Calculated properties

Formula	Case	Functional	Remark	Result
bare TiN(100)	reaction Hf(NMe2)4 → C8H23HfN4* + H* (by C-H scission, on the surface's metal atoms; Hf(NMe2)4 = tetrakis(dimethylamido)hafnium) at a full inhibitor layer of bis(dimethylamino)dimethylsilane (bound by SiMe2(NMe2)2 → SiC4H12N* + C2H6N*; 1.1 per nm²), less one molecule per cell,, 1.78 nm² cell, gas at 10 Pa	transition-state theory on r2SCAN+rVV10	not checked against measurements; no path to this product was searched; with estimated vibrations	log10 of the site-normalised net rate (s⁻¹) at 150 °C, parallel reactions not considered -15.8; log10 of the site-normalised net rate (s⁻¹) at 250 °C, parallel reactions not considered -10.3; log10 of the site-normalised net rate (s⁻¹) at 350 °C, parallel reactions not considered -6.5
amorphous Ta<sub>2</sub>O<sub>5</sub> with 4.7×10¹⁴ OH/cm²	reaction [C2H5O]* + MoO2Cl2 → Cl* + [C2H5O]MoO2Cl at a full inhibitor layer of ethanol (bound by EtOH + OH* → C2H5O* + H2O; 4.7 per nm²), less one molecule per cell,, surface cell area 1.27 nm², p = 10 Pa	transition-state theory on rev-vdW-DF2//r2SCAN+rVV10	not checked against measurements; in the adsorbed product the ligand only bridges to the surface; no saddle was found; one patch of a glass that a learned potential made; the products lie above the transition state; the slab has a lower form; with estimated vibrations	log10 of the site-normalised net rate (s⁻¹) at 250 °C, parallel reactions not considered 3.8; log10 of the site-normalised net rate (s⁻¹) at 400 °C, parallel reactions not considered 2.9; log10 of the site-normalised net rate (s⁻¹) at 550 °C, parallel reactions not considered 2.2
amorphous SiO<sub>2</sub> with 4.1×10¹⁴ OH/cm²	reaction O-H* + HfCl4 → O-HfCl3* + HCl at a full inhibitor layer of trimethoxy(phenyl)silane (bound by SiPh(OMe)3 + H* → SiC8H11O2* + CH4O; 2.1 per nm²), surface cell area 1.45 nm², p = 10 Pa	transition-state theory on r2SCAN+rVV10	not checked against measurements; one patch of a glass that a learned potential made; the slab has a lower form; with estimated vibrations	log10 of the site-normalised net rate (s⁻¹) at 150 °C, parallel reactions not considered 4.1; log10 of the site-normalised net rate (s⁻¹) at 250 °C, parallel reactions not considered 4.1; log10 of the site-normalised net rate (s⁻¹) at 350 °C, parallel reactions not considered 4.0
bare W(110) surface	reaction Ru(EtCp)2 → C14H17Ru* + H* (by C-H scission; Ru(EtCp)2 = bis(ethylcyclopentadienyl)ruthenium) at a full inhibitor layer of butanethiol (bound by BuSH → C4H9* + S* + ½ H2; 2.7 per nm²), less one molecule per cell,, surface cell area 1.48 nm², p = 10 Pa	transition-state theory on optB88-vdW//r2SCAN+rVV10	not checked against measurements; a spectator ligand has slipped on or left its metal; assumes that the H is carried off; no path to this product was searched; with estimated vibrations	log10 of the site-normalised net rate (s⁻¹) at 150 °C, parallel reactions not considered -0.9; log10 of the site-normalised net rate (s⁻¹) at 250 °C, parallel reactions not considered 1.7; log10 of the site-normalised net rate (s⁻¹) at 350 °C, parallel reactions not considered 3.4
a-Si<sub>3</sub>N<sub>4</sub> surface bearing 4.3 NH<sub>2</sub> groups and 4.3 NH groups per nm²	reaction Ru(chd)(CO)3 → RuC9H8O3(NH2)* (in which the surface's Si-N bond parts, with what it took from the surface in brackets; Ru(chd)(CO)3 = tricarbonyl(1,3-cyclohexadiene)ruthenium) at a full inhibitor layer of acetic acid (bound by AcOH + NH2* → C2H3O2* + NH3; 4.3 per nm²), less one molecule per cell,, surface cell area 1.16 nm², p = 10 Pa	transition-state theory on rev-vdW-DF2//r2SCAN+rVV10	not checked against measurements; its edge-sharing tetrahedra may be unusually reactive; one patch of a glass that a learned potential made; the product can fall back, so it assumes a further step that takes 1 s; the slab has a lower form; with estimated vibrations	log10 of the site-normalised net rate (s⁻¹) at 150 °C, parallel reactions not considered -12.8; log10 of the site-normalised net rate (s⁻¹) at 250 °C, parallel reactions not considered -11.0; log10 of the site-normalised net rate (s⁻¹) at 350 °C, parallel reactions not considered -11.1
amorphous Al<sub>2</sub>O<sub>3</sub> with 7.2×10¹⁴ OH/cm²	reaction O-H* + MoCl5 → O-MoCl4* + HCl at a full inhibitor layer of methanethiol (bound by MeSH + OH* → CH3S* + H2O; 4.5 per nm²), less one molecule per cell,, surface cell area 1.11 nm², p = 10 Pa	transition-state theory on HSE06-D3(BJ)//r2SCAN+rVV10	not checked against measurements; an unconfirmed saddle; one patch of a glass that a learned potential made; the slab has a lower form; with estimated vibrations	log10 of the site-normalised net rate (s⁻¹) at 250 °C, parallel reactions not considered -8.2; log10 of the site-normalised net rate (s⁻¹) at 400 °C, parallel reactions not considered -5.0; log10 of the site-normalised net rate (s⁻¹) at 550 °C, parallel reactions not considered -4.5
amorphous HfO<sub>2</sub> with 6.7×10¹⁴ OH/cm²	reaction [C4H9S]* + MoO2Cl2 → Cl* + [C4H9S]MoO2Cl at a full inhibitor layer of butanethiol (bound by BuSH + OH* → C4H9S* + H2O; 3.3 per nm²), surface cell area 1.19 nm², p = 10 Pa	transition-state theory on rev-vdW-DF2//r2SCAN+rVV10	not checked against measurements; from a constrained structure, not a true saddle; in the adsorbed product the ligand only bridges to the surface; one patch of a glass that a learned potential made; the constraint may raise the top; the products lie above the transition state; the separated products may be too high; with estimated vibrations	log10 of the site-normalised net rate (s⁻¹) at 250 °C, parallel reactions not considered 3.1; log10 of the site-normalised net rate (s⁻¹) at 400 °C, parallel reactions not considered 2.3; log10 of the site-normalised net rate (s⁻¹) at 550 °C, parallel reactions not considered 1.7
bare Cu(111) surface	reaction [C4H9O3P]H* + Hf(NMe2)4 → [C4H9O3P]Hf(NMe2)3* + HNMe2 (Hf(NMe2)4 = tetrakis(dimethylamido)hafnium) at a full inhibitor layer of butylphosphonic acid (bound by BuPO3H2 → PC4H10O3* + ½ H2; 5.4 per nm²), less one molecule per cell,, surface cell area 1.48 nm², p = 10 Pa	transition-state theory on r2SCAN+rVV10	not checked against measurements; the reference layer relaxed to a lower form; with estimated vibrations	log10 of the site-normalised net rate (s⁻¹) at 150 °C, parallel reactions not considered -13.3; log10 of the site-normalised net rate (s⁻¹) at 250 °C, parallel reactions not considered -11.8; log10 of the site-normalised net rate (s⁻¹) at 350 °C, parallel reactions not considered -10.7
bare Ru(10-10)	reaction SiMe3(NMe2) → SiMe3* + NMe2* (SiMe3(NMe2) = (dimethylamino)trimethylsilane), 0.92 nm² cell, gas at 10 Pa	transition-state theory on optB88-vdW//r2SCAN+rVV10	r2SCAN+rVV10 missed its lab check on sticking probabilities; its electronic state is in doubt; r2SCAN+rVV10's magnetism here may be an artefact; the product can fall back, so it assumes a further step that takes 1 s; with estimated vibrations	log10 of the site-normalised net rate (s⁻¹) at 150 °C, parallel reactions not considered -1.1; log10 of the site-normalised net rate (s⁻¹) at 250 °C, parallel reactions not considered 0.7; log10 of the site-normalised net rate (s⁻¹) at 350 °C, parallel reactions not considered -1.2; log10 of the site-normalised net rate (s⁻¹) at 450 °C, parallel reactions not considered -3.1
amorphous TiO<sub>2</sub> with 4.1×10¹⁴ OH/cm²	reaction O-H* + hexyne → O-(hexyne·H)* (hexyne = 3-hexyne), surface cell area 1.46 nm², p = 10 Pa	transition-state theory on r2SCAN+rVV10	this method missed its lab check on sticking probabilities; one patch of a glass that a learned potential made; the product can fall back, so it assumes a further step that takes 1 s; the saddle may be that of another motion	log10 of the site-normalised net rate (s⁻¹) at 150 °C, parallel reactions not considered -2.8; log10 of the site-normalised net rate (s⁻¹) at 250 °C, parallel reactions not considered -3.9; log10 of the site-normalised net rate (s⁻¹) at 350 °C, parallel reactions not considered -5.7; log10 of the site-normalised net rate (s⁻¹) at 450 °C, parallel reactions not considered -7.0
bare Mo(110) surface	reaction Mo(cht)(CO)3 → Mo(cht)(CO)2* + CO* (Mo(cht)(CO)3 = tricarbonyl(cycloheptatriene)molybdenum) at a full inhibitor layer of butanethiol (bound by BuSH → C4H9S* + ½ H2; 5.9 per nm²), surface cell area 1.54 nm², p = 10 Pa	transition-state theory on r2SCAN+rVV10	not checked against measurements; from a constrained structure, not a true saddle; the final products' energy is unknown; the inhibitors move aside, over an unknown barrier; the top may be a constrained point on the way into the layer; with estimated vibrations	log10 of the site-normalised net rate (s⁻¹) at 150 °C, parallel reactions not considered -69.2; log10 of the site-normalised net rate (s⁻¹) at 250 °C, parallel reactions not considered -56.8; log10 of the site-normalised net rate (s⁻¹) at 350 °C, parallel reactions not considered -48.4
Cu<sub>2</sub>O(100) with 5.6×10¹⁴ cm⁻² bridging OH (copper native oxide model)	reaction Ru(cymene)(chd) → Ru(cymene)* + chd (with one of the surface's OH pulled off it and onto the Ru in the product's settled form; Ru(cymene)(chd) = (1,3-cyclohexadiene)(p-cymene)ruthenium), surface cell area 1.43 nm², p = 10 Pa	transition-state theory on optB88-vdW//r2SCAN+rVV10	r2SCAN+rVV10 missed its lab check on sticking probabilities; a higher saddle may lie on the way; a lower path may exist; crowded by its periodic images; the saddle may be that of another motion; with estimated vibrations	log10 of the site-normalised net rate (s⁻¹) at 150 °C, parallel reactions not considered -16.4; log10 of the site-normalised net rate (s⁻¹) at 250 °C, parallel reactions not considered -13.3; log10 of the site-normalised net rate (s⁻¹) at 350 °C, parallel reactions not considered -11.6; log10 of the site-normalised net rate (s⁻¹) at 450 °C, parallel reactions not considered -10.4